Simulation summary

compound & case & functional & remark & result \\
\hline
Sn_Ga with an additional F near the a-SiO$_2$/a-InGaZnO$_4$ interface, model 2 & 2.5 Å into the amorphous InGaZnO4 from interface 1 & HISS & one site in one model; one charge is only metastable; the glass itself may hold the carrier; includes a wider rearrangement of the stack; its depth differs with its charge; the same calculation in HSE06 missed its lab check & (+2/+1) charge transition level above the a-InGaZnO$_4$ VBM 3.60 eV \\
an O vacancy with added N near the interface of amorphous Al2O3 on amorphous InGaZnO4 & 2.5 Å into the amorphous InGaZnO4 from interface 2 & DFT-HSE06 & one site in one model; includes a wider rearrangement of the stack; an unsure charge correction; this method missed its lab check & (+3/+2) charge transition level above the a-InGaZnO$_4$ VBM 1.50 eV \\